Calculated properties

PBEsol gives palladium replacing tantalum at the pure screw (1/2)⟨111⟩ dislocation in Ta in Im-3m (b = 1/2⟨111⟩, line direction ⟨111⟩, defect spacing of 8.5 Å along the line) a distance from Pd to its nearest atom (in the bulk) of 2.84 Å and a Löwdin charge of Pd (in the bulk) of 0.38 e. r2SCAN ΔSCF gives a Zn atom (neighbours O at 1.92, 1.94, 2.01 and 2.11 Å; nearest metal Zn at 2.67 Å; 2.46 Å from the defect) at an O vacancy (charge +2; the missing O was bonded to 5 Zn; nearest metals Zn at 2.0 Å, Zn at 2.1 Å, Zn at 2.1 Å, Zn at 2.5 Å and Zn at 2.5 Å) in amorphous In-Zn-O with In:Zn = 1:2 (remark: not checked against measurements; a learned potential made the glass; includes a lasting rearrangement of the glass; without the cell's charged background, about 0.2 eV higher per unit of positive charge) a core-level Zn 2p binding-energy shift (relative to its element's mean in the defect-free film) of -0.18 eV. RPBE//r2SCAN+rVV10 gives the reaction Ti(NMe2)3* → Ti(NMe2)2* + NMe2* (further dissociation; following Ti(NMe2)4 → Ti(NMe2)3* + NMe2*; the grafted Ti is bonded to one Ge of the surface) on adsorbate-free Ge(100) reconstructed p(2×2) with buckled dimers (1.28 nm² surface cell) (remark: not checked against measurements; the reference surface isn't in its lowest form) an activation barrier of 3.02 eV and a reverse barrier of 0.11 eV. r2SCAN + harmonic transition-state theory gives a •Si≡O_3 centre near the Si(001)/SiO2 interface (model 2) (2.6 Å into the amorphous SiO2 from interface 1, total charge 0, reaction: Si• + H2O → Si-OH + H) (remark: one path at one site in one model; the bonds that change differ from those named; the products have a lower arrangement; only H's modes are counted; no tunnelling; not checked against measurements) a kinetic isotope effect on the reverse rate, hydrogen over deuterium (at 125 °C) of 1.3 and a kinetic isotope effect on the reverse rate, hydrogen over deuterium (at 400 °C) of 1.4. HSE06 on r2SCAN geometries gives the As vacancy sitting at the As core of the perfect 60° dislocation in GaAs in F-43m (Burgers vector 1/2⟨110⟩, line along ⟨110⟩, glide plane (111), core structure: glide set, with a 5/7 ring and a single period, one defect per 16.0 Å of line) (remark: not checked against measurements) a most stable charge state (at the core, Fermi level at mid-gap) of -1 e, a most stable charge state (in the bulk, Fermi level at mid-gap) of 1 e, a transition level above the bulk valence band (+3/+1, in the bulk) of 0.08 eV, a transition level above the bulk valence band (+1/-1, in the bulk) of 0.80 eV and a transition level above the bulk valence band (-1/-3, in the bulk) of 1.13 eV. r2SCAN+rVV10 predicts that the reaction Si-O + NH3 → Si-NH2 + H-O of one molecule with one Si-O bond in HfSiO4 glass (site selected as typical, Si–O distance 1.62 Å, first shell of 4 O for the attacked Si and 2 Si for the leaving O, Si–O–Si = 138°) (remark: this method missed its lab check on reaction energies; a learned potential made the glass; other bonds change too; the search is unsure in glasses with a metal) has a free energy of reaction (each gas at 1 bar, 25 °C) of 1.23 eV, a free energy of reaction (each gas at 1 bar, 400 °C) of 1.87 eV and a free energy of reaction (each gas at 1 bar, 900 °C) of 2.69 eV. transition-state theory with Eckart tunneling on ωB97M-V//ωB97X-D3(BJ) gives the vapor-phase ligand metathesis of MoF5 with SiH2I2 giving MoF4I and SiH2FI (remark: not checked against measurements) a log10 of the rate constant in cm³ molecule⁻¹ s⁻¹ (100 °C, high-pressure limit) of -17.6, a log10 of the rate constant in cm³ molecule⁻¹ s⁻¹ (200 °C, high-pressure limit) of -17.2, a log10 of the rate constant in cm³ molecule⁻¹ s⁻¹ (300 °C, high-pressure limit) of -16.8 and a log10 of the rate constant in cm³ molecule⁻¹ s⁻¹ (400 °C, high-pressure limit) of -16.6. r2SCAN predicts that Fe on Ti's site in anatase TiO2 in I41/amd (net spin 4 μB at charge +2 and 3 μB at charge +1) (remark: the same atoms are lower as another defect; the spin is unsure; such energies were too low in their lab check) has a vertical emission energy if radiative (electron capture at charge +2) of 1.52 eV. rev-vdW-DF2 predicts that an adlayer of atomic Cl on Al-terminated NiAl(100) (1.0 nm² cell) has a work function (10.0 per nm²) of 5.65 eV, a mean Bader charge per adsorbate (10.0 per nm²) of -0.79 e, a work function (12.1 per nm²) of 5.84 eV and a mean Bader charge per adsorbate (12.1 per nm²) of -0.77 e. harmonic transition-state theory on optB88-vdW//rev-vdW-DF2 predicts that Ir(hfac)(CO)2* → Ir(CF3C(O)CC(CF3)O)(CO)2* + H* on Ir(211) + 4.4 Al/nm² (1.82 nm² cell, hfac: hexafluoroacetylacetonate) (remark: the same calculation in rev-vdW-DF2 missed its lab check on clean surfaces' barriers; it may split as it lands; the barrier may be too high, as the path starts above the reactants' lowest state; may be too fast, as any rise to the separated fragments isn't counted) has a log10 of the forward rate constant in s⁻¹ (200 °C) of -3.3, a log10 of the forward rate constant in s⁻¹ (300 °C) of -0.6 and a log10 of the forward rate constant in s⁻¹ (400 °C) of 1.2. HSE06 on r2SCAN geometries gives an O atom (bonded to 2 Ga and 2 Zn at 1.87 to 2.23 Å) in amorphous Ga-Zn-O with Ga:Zn = 2:1 (quenched sample no. 7, free of defects) (remark: such values missed their lab check; a learned potential made the glass) a quadrupole coupling C_Q of ¹⁷O of -3.90 MHz. optB86b-vdW predicts that 4L GaSe (stacking sequence AbbA CaaC BccB CbbC, from the bottom) (stacking order: bottom → top, anions: uppercase) (remark: not checked against measurements) has a calculated band gap of 1.11 eV. HSE06 on r2SCAN+rVV10 geometries gives Si_In-substituted γ-InSe (R3m) at an Si fraction of 6.25% on the In site, 1.1×10²¹ cm⁻³ (no SOC, bulk layered, periodic neutral dopants at the undoped r2SCAN+rVV10 lattice constants, 3m site beside 3 Se and 1 In, upper half of the layer in z) (remark: this method missed its lab check; another form is close in energy, and other methods may prefer it) a calculated change in the band gap (undoped host with as many electrons in jellium) of -0.038 eV. r2SCAN on HSE06 geometries gives Ca on Y's site next to N on O's site in cubic Y2O3 in Ia-3 (charge -1, spin 1/2, on the Y site with 6 O at a mean 2.28 Å, about C1 symmetry, nucleus: O with 4 Y at 2.26 to 2.31 Å, 3.0 Å from the atom with the most spin) (remark: the sign means little, as η is near 1) a quadrupole coupling eQVzz/h of ¹⁷O of 0.67 MHz. r2SCAN+rVV10 gives charge-compensated Lu-doped tetragonal ZrO2 (P42/nmc) with Lu on 6.25% of cation sites and vacancies on 1.56% of O sites (in-plane cell vectors of the polar phase's (111) plane scaled by +2% biaxial strain, own orientation of lowest energy, one special quasi-random Zr30Lu2O63 cell) a mean in-plane stress (positive if tensile) of 4.2 GPa. r2SCAN (VASP) gives In replacing Ag at the coherent twin interface with (111) twin plane in Ag in Fm-3m (remark: not checked against measurements) a segregation energy (on the site nearest the fault plane, negative if bound) of -0.018 eV. r2SCAN predicts that Si on Ga's site with added H near the interface of Al2O3 on cation-terminated In0.5Ga0.5As(001) (interface 1 (cation-terminated upper (001) face of In0.5Ga0.5As under Al2O3), 3.7 Å into In0.5Ga0.5As) (remark: one site in one model; not checked against measurements) has a binding energy (positive if bound) relative to a free H atom (charge +1 before and after) of 1.06 eV. HSE06 predicts that the O_i–Si_C complex in 4H-SiC (most stable configuration of each charge state) (remark: its two charges lie on unlike sites or axes; not checked against measurements) has a transition level above valence band (+2/0) of 1.37 eV, a pressure coefficient of the transition level's height above the valence band (+2/0) of 18 meV/GPa and a pressure coefficient of the transition level's depth below the conduction band (+2/0) of -15 meV/GPa. binary-encounter-Bethe (BEB) theory on G0W0 levels//ωB97X-D3(BJ) gives gaseous PH2(OiPr) (name: isopropoxyphosphine) (remark: not checked against measurements) an electron-impact ionization rate coefficient (Maxwellian electrons, kT = 2 eV) of 3e-16 m³/s, an electron-impact ionization rate coefficient (Maxwellian electrons, kT = 3 eV) of 2.6e-15 m³/s, an electron-impact ionization rate coefficient (Maxwellian electrons, kT = 5 eV) of 1.8e-14 m³/s and an electron-impact ionization rate coefficient (Maxwellian electrons, kT = 10 eV) of 9.8e-14 m³/s. r2SCAN ΔSCF on r2SCAN+rVV10 geometries predicts that a Zr atom (bonded to 3 N and 5 C, and to F of the surface) of intact adsorbed ZrCp(NMe2)3 on monoclinic HfO2(-111) fluorinated to 18.3 F atoms/nm² (adsorbed at a surface density of 0.76 × 10¹⁴ per cm²) (remark: its lab check passed, but had no case like this; the surface is metastable, as it has a lower form; partly dissociated, with a bond stretched by over 18%; its calibration, in a metal, may not carry over; a bond of the surface opens; less sure for a transition metal in a compound) has a core-level Zr 3d5/2 binding energy (from the vacuum level of the adsorbate-free surface, calibrated to one measured line) of 187.47 eV. ωB97M-V//ωB97X-D3(BJ) predicts that the gas-phase ion-pair formation e⁻ + Hf(vinyl)(NMe2)3 → Hf(vinyl)(NMe2)2⁺ + NMe2⁻ + e⁻ (remark: not checked against measurements) has a thermochemical threshold energy at 0 K of 9.13 eV. r2SCAN predicts that Ir on Cu's site in Cu in Fm-3m (108-site supercell) has a magnetic moment of Ir of 0.00 μB. PBE0-D3(BJ)//ωB97X-D3(BJ) gives the reaction of MoBr4 with H2O2 to form Mo(OOH)Br3 and HBr in the gas phase (remark: the same calculation in ωB97M-V missed its lab check on transition metals' reaction enthalpies) a reaction enthalpy at 298 K of 11.4 kJ/mol. PBEsol ΔSCF on r2SCAN geometries gives the Va_O–N_O complex in rhombohedral perovskite LaAlO3 (charge +1, atom: Al with 4 O at 1.79 to 1.91 Å and 1 N at 1.86 Å, 1.9 Å from the defect) (remark: such values missed their lab check, which had only other elements) a core-level Al 2p binding-energy shift (relative to the perfect crystal) of -0.35 eV. r2SCAN gives a Zn atom (bonded to 4 O; 3.22 Å from the defect) at an O vacancy with one H 2.2 Å away (charge -1; as H on metal; the missing O was bonded to 1 In and 3 Zn; the metals nearest to the vacant site are Zn at 1.6 Å, In at 1.9 Å, Zn at 2.1 Å, Zn at 2.2 Å and Zn at 3.2 Å) in amorphous In-Zn-O with In:Zn = 1:3 (remark: not checked against measurements; a learned potential made the glass; the structure isn't a minimum in HSE06; it may ionize in a larger cell; metals trap two of the electrons, and in HSE06 such forms are almost never as stable as charge +1; without the cell's charged background, about 0.2 eV higher per unit of positive charge; with the core hole its sign may differ) an initial-state Zn 1s binding-energy shift (relative to its element's mean in the defect-free film) of 0.25 eV and an initial-state Zn 1s binding-energy shift (relative to the same atom without the defect) of -0.06 eV. PBEsol on rescaled r2SCAN geometries gives a free-standing (110) slab, 1.12 nm thick, of HfN in Fm-3m (7-layer slab at 300 K, current in the [001] direction) (remark: not checked against measurements) a ballistic conductance per width of 11.8 G₀/nm, a ballistic conductance per cross-sectional area of 0.822 ×10¹⁵ S/m², a ratio to the bulk's ballistic conductance per area of 0.762, a ratio to the bulk's conductivity (at the same constant relaxation time) of 0.522 and a share of the ballistic conductance in the majority spin channel of 52 %. BEEF-vdW + harmonic transition-state theory on rescaled rev-vdW-DF2 geometries and vibrations gives H diffusion from a deeper to a shallower site at Al/Ru-terminated RuAl(110) (adsorbed H at 10.5 nm⁻² (8/cell), least-bound atom only, rest left on the surface, outward from its best site 2.15–4.3 Å into the slab to its best site in the top 2.15 Å, tunnelling omitted) (remark: not checked against measurements) a log10 of the rate constant in s⁻¹ (200 °C) of 11.7, a log10 of the rate constant in s⁻¹ (300 °C) of 11.9 and a log10 of the rate constant in s⁻¹ (400 °C) of 12.2. rev-vdW-DF2 with HSE06 band edges predicts that Br_F in beta-YF3 (Wyckoff site 4c, coordinated by 3 Y and 8 F at an average distance of 2.63 Å, chemical potentials set to those of the pure elements) (remark: not checked against measurements) has a formation energy with Fermi level in mid gap of 5.29 eV and a most stable charge with Fermi level in mid gap of 0.00 e. r2SCAN predicts that a Zn atom (bonded to 4 O; 2.83 Å from the defect) at interstitial H (charge +1; as a hydroxyl; nearest metals Zn at 2.4 Å, Zn at 2.5 Å, Zn at 2.7 Å, Zn at 2.8 Å and Ga at 3.1 Å) in amorphous In-Ga-Zn-O (In:Ga:Zn = 3:1:2) (remark: not checked against measurements; a learned potential made the glass; without the cell's charged background, about 0.2 eV higher per unit of positive charge; with the core hole its sign may differ) has an initial-state Zn 1s binding-energy shift (relative to its element's mean in the defect-free film) of 0.02 eV and an initial-state Zn 1s binding-energy shift (relative to the same atom without the defect) of 0.10 eV. LC-ωPBE-D3(BJ)/SMD//B3LYP-D4 gives the aqueous oxidation of the Si-As bond of SiH2(OH)-AsH2 (a cluster model of arsenic-doped silicon) by H2O2 with NH3 (+3 explicit H2O, [preassociated etchant] = 1 M, stepwise oxidation) (remark: this method missed its lab check; the change with temperature is unreliable) a log10 of the Eyring rate per bond in s⁻¹ (80 °C, 1 mol/L of preassociated etchant) of 0.1. harmonic transition-state theory on RPBE//rev-vdW-DF2 predicts that Zr(CH3)2* → Zr(CH2)(CH3)* + H* on Si-terminated ZrSi2(021) (c < a < b) has a log10 of the forward rate constant in s⁻¹ (200 °C) of 4.3, a log10 of the forward rate constant in s⁻¹ (300 °C) of 5.6, a log10 of the forward rate constant in s⁻¹ (400 °C) of 6.6 and a log10 of the backward rate constant in s⁻¹ (300 °C, per site at unit coverages) of 0.1. r2SCAN-D4//rev-vdW-DF2 gives solid Sn(C7H5O2)2(Me)2 (C7H5O2 has SMILES O=c1cccccc1[O-]) (crystalline molecular solid, P21/c symmetry, primitive-cell Z = 4) (remark: the same calculation in rev-vdW-DF2 missed its lab check on differences between like compounds) a static sublimation energy (no vibrations) of 133.3 kJ/mol, a sublimation enthalpy at 298 K of 127.6 kJ/mol and a D4 dispersion part of the static sublimation energy of 79.7 kJ/mol.